Calculated properties

| Compound | Symmetry | Theory | Remark | E_f [eV per atom] |
|---|---|---|---|---|
| SrNi | P63/mmc | GGA-PBEsol | - | 0.06 |
| Sr2CuZn | R3m | HSE06+D3(BJ) | - | -0.05 |
| YCu5 | F-43m | HSE | doubtful: it includes the strain energy of another functional's geometry | -0.16 |
| Ta2SiGe | Cmmm | WC | doubtful: it includes the strain energy of another functional's geometry | -0.20 |
| HfZr2 | P6/mmm | RPA@PBEsol | doubtful: it includes the strain energy of another functional's geometry | -0.02 |
| Cd4HgZnS6 | P3m1 | HSE | - | -0.71 |
| Na2InAlSe3S | P1 | GGA-PBEsol | - | -0.93 |
| Ba3Sr5Sn16 | Pm | vdW-DF3-opt2 | doubtful: it includes the strain energy of another functional's geometry | -0.56 |